First-principles data

BEEF-vdW on rev-vdW-DF2 geometries predicts that an ordered monolayer of the alkene C8H8 (Ge-H* + R-CH=CH2 → Ge-CH2CH2R*, R = phenyl) on Ge(111), with one H on each top Ge atom (3.61 molecules per nm², 2 per cell) (remark: not checked against measurements) has an energy of reaction per attached molecule starting from the unfunctionalised substrate and the gas (negative if downhill) of -1.36 eV. rev-vdW-DF2 predicts that an ordered monolayer of the phosphonic acid C18H39O3P (R-PO(OH)2 → RPO3* + H2, R = octadecyl) on bare Ni(111) (3.21 molecules per nm², 1 per cell) (remark: not checked against measurements) has an energy of reaction per attached molecule starting from the unfunctionalised substrate and the gas (negative if downhill) of -2.18 eV, an areal reaction energy ΔE/A (uncoated surface and gas as reference, ΔE < 0 favorable) of -7.0 eV/nm² and a φ (uncoated substrate) of 5.38 eV. rev-vdW-DF2 predicts that an ordered monolayer of the carboxylic acid C7H5F9O2 (R-COOH → RCOO* + ½ H2, R = 1H,1H,2H,2H-perfluorohexyl) on pristine (111) facet of Rh (Γ = 2.68 molecules nm⁻², 1/cell) (remark: not checked against measurements) has an energy of reaction per attached molecule starting from the unfunctionalised substrate and the gas (negative if downhill) of -1.25 eV, an areal reaction energy ΔE/A (uncoated surface and gas as reference, ΔE < 0 favorable) of -3.3 eV/nm² and a φ (uncoated substrate) of 5.46 eV. r2SCAN+rVV10 on rev-vdW-DF2 geometries predicts that an ordered monolayer of the alcohol C12H26O (R-OH → RO* + ½ H2, R = dodecyl) on bare NiAl(110) (4.33 molecules per nm², 1 per cell) (remark: not checked against measurements) has an energy of reaction per attached molecule starting from the unfunctionalised substrate and the gas (negative if downhill) of -1.88 eV and a φ (uncoated substrate) of 4.86 eV. r2SCAN+rVV10 on rev-vdW-DF2 geometries gives an ordered monolayer of the thiol C10H5F17S (R-SH → RS* + ½ H2, R = 1H,1H,2H,2H-perfluorodecyl) on bare Ir(111) (2.62 molecules per nm², 1 per cell) (remark: not checked against measurements; a thicker slab probably binds a little more strongly) an energy of reaction per attached molecule starting from the unfunctionalised substrate and the gas (negative if downhill) of -2.77 eV. r2SCAN+rVV10 on rev-vdW-DF2 geometries predicts that an ordered monolayer of the thiol C12H10S (R-SH → RS* + H*, R = biphenyl-4-yl, H* on a surface anion) on bare AlN(10-10) (2.59 molecules per nm², 2 per cell) (remark: not checked against measurements) has an energy of reaction per attached molecule starting from the unfunctionalised substrate and the gas (negative if downhill) of -3.94 eV. optB88-vdW on rev-vdW-DF2 geometries gives an ordered monolayer of the thiol C12H23F3S (R-SH → RS* + H*, R = 12,12,12-trifluorododecyl, H* on a surface anion) on bare (-111)-oriented monoclinic ZrO2 surface (Γ = 4.51 molecules nm⁻², 2/cell) (remark: not checked against measurements; protons moved, so the layer isn't quite the equation's product) an energy of reaction per attached molecule starting from the unfunctionalised substrate and the gas (negative if downhill) of -2.29 eV. BEEF-vdW on rev-vdW-DF2 geometries gives an ordered monolayer of the alcohol C10H5F17O (R-OH → RO* + H*, R = 1H,1H,2H,2H-perfluorodecyl, H* on a surface anion) on clean (1-102) facet of α-phase Al2O3 (Γ = 3.08 molecules nm⁻², 3/cell) (remark: not checked against measurements) an energy of reaction per attached molecule starting from the unfunctionalised substrate and the gas (negative if downhill) of -2.31 eV. rev-vdW-DF2 predicts that an ordered monolayer of the thiol C6H6S (R-SH → RS* + ½ H2, R = phenyl) on uncoated θ-TaN(0001) whose outermost layer is Ta (Γ = 3.84 molecules nm⁻², 2/cell) (remark: not checked against measurements; the uncoated surface has a lower, rebuilt form; a ring has leant over, and binds through its carbons) has an energy of reaction per attached molecule starting from the unfunctionalised substrate and the gas (negative if downhill) of -3.83 eV and an areal reaction energy ΔE/A (uncoated surface and gas as reference, ΔE < 0 favorable) of -14.7 eV/nm². BEEF-vdW on rev-vdW-DF2 geometries predicts that an ordered monolayer of the carboxylic acid C5H10O2 (R-COOH → RCOO* + H*, R = butyl, H* on a surface anion) on bare tetragonal SrTiO3(001), TiO2-ended (Γ = 4.95 molecules nm⁻², 3/cell) (remark: not checked against measurements) has an energy of reaction per attached molecule starting from the unfunctionalised substrate and the gas (negative if downhill) of -1.62 eV. optB88-vdW on rev-vdW-DF2 geometries predicts that an ordered monolayer of the carboxylic acid C13H26O2 (R-COOH → RCOO* + ½ H2, R = dodecyl) on pristine (0001) facet of Re (Γ = 5.08 molecules nm⁻², 1/cell) (remark: not checked against measurements) has an energy of reaction per attached molecule starting from the unfunctionalised substrate and the gas (negative if downhill) of -2.82 eV. rev-vdW-DF2 gives an ordered monolayer of the phosphonic acid C8H19O3P (R-PO(OH)2 → RPO3* + H2, R = octyl) on pristine (111) facet of Al (Γ = 3.63 molecules nm⁻², 1/cell) (remark: not checked against measurements; a thicker slab binds a little more weakly) an energy of reaction per attached molecule starting from the unfunctionalised substrate and the gas (negative if downhill) of -3.77 eV and an areal reaction energy ΔE/A (uncoated surface and gas as reference, ΔE < 0 favorable) of -13.7 eV/nm². optB88-vdW on rev-vdW-DF2 geometries predicts that an ordered monolayer of the carboxylic acid C19H38O2 (R-COOH → RCOO* + ½ H2, R = octadecyl) on bare WC(0001), ending in W (Γ = 5.47 molecules nm⁻², 2/cell) (remark: not checked against measurements; a carboxylate has bent over, and binds through its carbon too) has an energy of reaction per attached molecule starting from the unfunctionalised substrate and the gas (negative if downhill) of -4.23 eV. BEEF-vdW on rev-vdW-DF2 geometries gives an ordered monolayer of the thiol C11H22S (R-SH → RS* + H*, R = undec-10-enyl, H* on a surface anion) on bare GaN(10-10) (4.06 molecules per nm², 2 per cell) (remark: not checked against measurements) an energy of reaction per attached molecule starting from the unfunctionalised substrate and the gas (negative if downhill) of -3.08 eV. rev-vdW-DF2 gives an ordered monolayer of the phosphonic acid C12H24F3O3P (R-PO(OH)2 → RPO3H* + ½ H2, R = 12,12,12-trifluorododecyl) on bare Ta(110) (3.26 molecules per nm², 1 per cell) (remark: not checked against measurements) an energy of reaction per attached molecule starting from the unfunctionalised substrate and the gas (negative if downhill) of -4.31 eV, an areal reaction energy ΔE/A (uncoated surface and gas as reference, ΔE < 0 favorable) of -14.0 eV/nm² and a φ (uncoated substrate) of 5.00 eV. r2SCAN+rVV10 on rev-vdW-DF2 geometries predicts that an ordered monolayer of the thiol C11H24OS (R-SH → RS* + ½ H2, R = 11-hydroxyundecyl) on bare Ag(111) (5.56 molecules per nm², 2 per cell) (remark: not checked against measurements; without the metal adatoms that real thiolates bind) has an energy of reaction per attached molecule starting from the unfunctionalised substrate and the gas (negative if downhill) of -1.80 eV. optB88-vdW on rev-vdW-DF2 geometries predicts that an ordered monolayer of the amine C12H27N (R-NH2 → RNH2*, R = dodecyl) on pristine TiC(100) (Γ = 5.36 molecules nm⁻², 1/cell) (remark: not checked against measurements) has an energy of reaction per attached molecule starting from the unfunctionalised substrate and the gas (negative if downhill) of -2.14 eV. optB88-vdW on rev-vdW-DF2 geometries predicts that an ordered monolayer of the carboxylic acid C7H5F9O2 (R-COOH → RCOO* + H*, R = 1H,1H,2H,2H-perfluorohexyl, H* on a surface anion) on bare (001)-oriented monoclinic HfO2 surface (Γ = 3.79 molecules nm⁻², 1/cell) (remark: not checked against measurements; the surface may rebuild to a lower form; includes a rearrangement of the surface) has an energy of reaction per attached molecule starting from the unfunctionalised substrate and the gas (negative if downhill) of -3.17 eV. optB88-vdW on rev-vdW-DF2 geometries gives an ordered monolayer of the amine C8H19N (R-NH2 → RNH2*, R = octyl) on bare Cu(110) (5.58 molecules per nm², 1 per cell) (remark: not checked against measurements; a thicker slab binds a little more weakly) an energy of reaction per attached molecule starting from the unfunctionalised substrate and the gas (negative if downhill) of -1.59 eV. r2SCAN+rVV10 on rev-vdW-DF2 geometries predicts that an ordered monolayer of the thiol C12H26S (R-SH → RS* + H*, R = dodecyl, H* on a surface anion) on bare hexagonal La2O3(0001) (4.99 molecules per nm², 2 per cell) (remark: not checked against measurements; includes a rearrangement of the surface) has an energy of reaction per attached molecule starting from the unfunctionalised substrate and the gas (negative if downhill) of -1.87 eV. BEEF-vdW on rev-vdW-DF2 geometries gives an ordered monolayer of the carboxylic acid C11H5F17O2 (R-COOH → RCOO* + ½ H2, R = 1H,1H,2H,2H-perfluorodecyl) on bare Au(111) (3.43 molecules per nm², 1 per cell) (remark: not checked against measurements; without the herringbone reconstruction) an energy of reaction per attached molecule starting from the unfunctionalised substrate and the gas (negative if downhill) of -0.35 eV and a φ (uncoated substrate) of 5.37 eV. optB88-vdW on rev-vdW-DF2 geometries gives an ordered monolayer of the thiol C7H8S (R-SH → RS* + ½ H2, R = benzyl) on pristine (110) facet of Mo (Γ = 4.09 molecules nm⁻², 2/cell) (remark: not checked against measurements) an energy of reaction per attached molecule starting from the unfunctionalised substrate and the gas (negative if downhill) of -2.98 eV. BEEF-vdW on rev-vdW-DF2 geometries predicts that an ordered monolayer of the amine C6H7N (R-NH2 → RNH2*, R = phenyl) on pristine MgO(100) (Γ = 4.55 molecules nm⁻², 2/cell) (remark: not checked against measurements; not every molecule is bonded to the surface) has an energy of reaction per attached molecule starting from the unfunctionalised substrate and the gas (negative if downhill) of -0.56 eV. r2SCAN+rVV10 on rev-vdW-DF2 geometries predicts that an ordered monolayer of the thiol C11H25NS (R-SH → RS* + ½ H2, R = 11-aminoundecyl) on pristine (0001) facet of Co (Γ = 4.76 molecules nm⁻², 1/cell) (remark: not checked against measurements) has an energy of reaction per attached molecule starting from the unfunctionalised substrate and the gas (negative if downhill) of -2.69 eV and a φ (uncoated substrate) of 5.09 eV.